First-principles data

With a mean-field microkinetic model on optB88-vdW//rev-vdW-DF2 (worse than guessing on published processes), we obtain for thermally activated ALD of PtSi using PtCl₂(CO)₂/Si₂H₆ cycles on PtSi(011) terminated by silicon (cell edges b < a < c) (doses: 10 Pa for 2 s then 100 Pa for 10 s, with 5 s purges) (remark: this model missed its lab check; growth from the precursor alone may be false; the model has no sink for the precursor's carbon, so any that stays limits growth; some by-products' volatility is assumed; saturation is unsure, as dense layers rebuild the surface; self-limited growth; the amount may depend on the film's assumed reach) a net Pt gain per ALD cycle at a substrate temperature of 300 °C of 9.9 atoms/nm², a net Si gain per ALD cycle at a substrate temperature of 300 °C of 9.9 atoms/nm², a net Pt gain per ALD cycle at a substrate temperature of 400 °C of 17 atoms/nm² and a net Si gain per ALD cycle at a substrate temperature of 400 °C of 17 atoms/nm².